Formula & Symmetry & Case & Theory & Result \\
\hline
Nb1 S4 Ti1 & - & two-dimensional crystal & MACE-MPA-0 (machine-learned potential) & lowest q = 0 optical phonon frequency ν_opt (minus sign if imaginary) 109.7 cm⁻¹ \\
lithium niobate-type zinc metagermanate & - & -1% biaxial strain parallel to (10-10) & DFT-PBE & hole effective mass (harmonic mean over directions) 2.647 m_e; strain-induced change in total energy 2.310 meV/atom; ⟨σ_∥⟩ (tension positive) -3.539 GPa \\
Al3As2Sb & P3m1 & - & PBE0 & calculated minimum vertical band gap 2.104 eV \\
ordered Ge0.75Si0.25O2 & C2/m, #12 & sheared by +2.25% between the [100] and [010] axes & DFT-PBEsol & conduction-band effective mass 0.29 m_e \\